When a (310)-oriented tetragonal Al12Sr surface (I4/mmm, No. 139) is calculated with r²SCAN, the E_surf is 0.90 J m-2.
We ran r²SCAN on tetragonal SnRhK (P4/nmm, No. 129) and found that its D_calc is 5.21 g/cm3, its E_hull (compound itself excluded from the hull) is -57 meV per atom, its cohesive energy (E_coh) is 3.57 eV/atom and its electronic DOS g(EF) is 0.14 per eV per atom.
When triclinic CrBi7Si8O28 (P1, No. 1) is calculated with r²SCAN, the D_calc is 6.31 g/cm3, the E_hull (compound itself excluded from the hull) is 59 meV per atom and the cohesive energy (E_coh) is 5.39 eV/atom.
When orthorhombic Sc2BaTe4 (Pnma, No. 62) is calculated with HSE06, the calculated Eg (direct) is 1.05 eV and the calculated band gap in the presence of spin-orbit coupling is 0.80 eV.
We ran r²SCAN on Gd4SiI5 (C2/m) and found that its max. atomic moment is 7.12 Bohr magnetons, its saturation magnetisation μ_0M_s is 0.00 T, its absolute spin polarisation at the Fermi level is 0.00 % and its FM stabilisation energy against the most favourable competing order is -23 meV per magnetic atom.
When monoclinic MoCa2O5 (C2, No. 5) is calculated with HSE06, the formation energy from the elements is -2.61 eV/atom.
When monoclinic VSn7Hg8Ag16Se8S24 (Cm, No. 8) is calculated with r2SCAN+rVV10, the shear modulus G is 12 GPa and the elastic modulus (E) is 34 GPa.
When hexagonal InYO3 (P63cm, No. 185) is calculated with HSE06, the formation energy from the elements is -2.67 eV/atom.
We ran r²SCAN on tetragonal Au4U (I4/m, No. 87) and found that its calculated energy gap is 0.00 eV.
We ran r2SCAN+rVV10 on C4H2O3 (P212121) and found that its lattice energy is 79.4 kJ mol⁻¹.
We ran G₀W₀@r2SCAN on tetragonal ZnMgSe2 (P-4m2, No. 115) (start: r²SCAN) and found that its smallest vertical quasi-particle gap at the G₀W₀ level with an r²SCAN reference is 3.58 eV and its G₀W₀/r²SCAN gap difference Eg(direct) − Eg(fundamental) is 0.00 eV.
When LuFe2 (P63/mmc) is calculated with r²SCAN, the volume is 15.8 Å³/atom.